Computed values

When hexagonal Mn3Ge (double counting: fixed, bands: r2scan, kelvin: 600) is calculated with r2SCAN+DMFT at 600 K with a fixed double counting, paramagnetic, with an assumed rate for phonons, the ρ(T = 600 K) calculated within DMFT is 175 micro-ohm cm and the paramagnetic-state thermoelectric power at 600 K from dynamical mean-field theory is 4 μV K⁻¹.
We ran r2SCAN+DMFT at 600 K with a fixed double counting, paramagnetic, with an assumed rate for phonons on LaFeC2 in Amm2 (double counting: fixed, bands: r2scan, kelvin: 600) (remark: with mostly assumed scattering) and found that its ρ(T = 600 K) calculated within DMFT is 100 micro-ohm cm and its paramagnetic-state thermoelectric power at 600 K from dynamical mean-field theory is 0.0 μV K⁻¹.
When orthorhombic dicobalt phosphide is calculated with r2SCAN+DMFT at 600 K with a fixed double counting, paramagnetic, with an assumed rate for phonons (remark: with mostly assumed scattering), the ρ(T = 600 K) calculated within DMFT is 116 micro-ohm cm and the thermoelectric power calculated within DMFT at 600 K is -37 μV K⁻¹.
We ran r2SCAN+DMFT at 600 K with a fixed double counting, paramagnetic, with an assumed rate for phonons on Cr2Co4Ga7 in R-3m (double counting: fixed, bands: r2scan, kelvin: 600) and found that its ρ(T = 600 K) calculated within DMFT is 157 micro-ohm cm and its thermoelectric power calculated within DMFT at 600 K is 20 μV K⁻¹.
When Ba122 in I4/mmm is calculated with r2SCAN+DMFT at 600 K with a fixed double counting, paramagnetic, with an assumed rate for phonons, the ρ(T = 600 K) calculated within DMFT is 288 micro-ohm cm.
When Zr7MnCo12CuSn7 in F-43m (double counting: fixed, bands: r2scan, kelvin: 600) is calculated with r2SCAN+DMFT at 600 K with a fixed double counting, paramagnetic, with an assumed rate for phonons, the ρ(T = 600 K) calculated within DMFT is 591 micro-ohm cm and the paramagnetic-state thermoelectric power at 600 K from dynamical mean-field theory is -76 μV K⁻¹.
When D019 Co3Pt in P6_3/mmc (double counting: fixed, bands: r2scan, kelvin: 600) is calculated with r2SCAN+DMFT at 600 K with a fixed double counting, paramagnetic, with an assumed rate for phonons, the ρ(T = 600 K) calculated within DMFT is 40 micro-ohm cm.
When K2NiF4-type Ba2RuO4 (double counting: following, bands: r2scan, kelvin: 600) is calculated with r2SCAN+DMFT at 600 K, paramagnetic, with an assumed rate for phonons, the ρ(T = 600 K) calculated within DMFT is 292 micro-ohm cm.
When KMn3 in P6_3/mmc (double counting: fixed, bands: r2scan, kelvin: 600) is calculated with r2SCAN+DMFT at 600 K with a fixed double counting, paramagnetic, with an assumed rate for phonons, the ρ(T = 600 K) calculated within DMFT is 289 micro-ohm cm.
We ran r2SCAN+DMFT at 600 K with a fixed double counting, paramagnetic, with an assumed rate for phonons on Ta7Fe9Sb8 in F-43m (double counting: fixed, bands: r2scan, kelvin: 600) and found that its ρ(T = 600 K) calculated within DMFT is 2313 micro-ohm cm and its paramagnetic-state thermoelectric power at 600 K from dynamical mean-field theory is -45 μV K⁻¹.
When FeZn3 in R-3m (double counting: fixed, bands: r2scan, kelvin: 600) is calculated with r2SCAN+DMFT at 600 K with a fixed double counting, paramagnetic, with an assumed rate for phonons, the ρ(T = 600 K) calculated within DMFT is 140 micro-ohm cm and the thermoelectric power calculated within DMFT at 600 K is -39 μV K⁻¹.
When VPd3 in P63/mmc (double counting: fixed, bands: r2scan, kelvin: 600) is calculated with r2SCAN+DMFT at 600 K with a fixed double counting, paramagnetic, with an assumed rate for phonons, the ρ(T = 600 K) calculated within DMFT is 101 micro-ohm cm.
We ran r2SCAN+DMFT at 600 K with a fixed double counting, paramagnetic, with an assumed rate for phonons on VMn5Al2Si10 in P2 (double counting: fixed, bands: r2scan, kelvin: 600) (remark: with mostly assumed scattering) and found that its ρ(T = 600 K) calculated within DMFT is 370 micro-ohm cm.
We ran r2SCAN+DMFT at 600 K with a fixed double counting, paramagnetic, with an assumed rate for phonons on Co6NiCuB4 in Pm (double counting: fixed, bands: r2scan, kelvin: 600) (remark: with mostly assumed scattering) and found that its ρ(T = 600 K) calculated within DMFT is 81 micro-ohm cm.
We ran r2SCAN+DMFT at 600 K with a fixed double counting, paramagnetic, with an assumed rate for phonons on Heusler Co2ZrSn in Fm-3m (double counting: fixed, bands: r2scan, kelvin: 600) and found that its ρ(T = 600 K) calculated within DMFT is 179 micro-ohm cm.
When Ta6WMnFe8Sb8 in F-43m (double counting: fixed, bands: r2scan, kelvin: 600) is calculated with r2SCAN+DMFT at 600 K with a fixed double counting, paramagnetic, with an assumed rate for phonons, the ρ(T = 600 K) calculated within DMFT is 2217 micro-ohm cm and the paramagnetic-state thermoelectric power at 600 K from dynamical mean-field theory is -37 μV K⁻¹.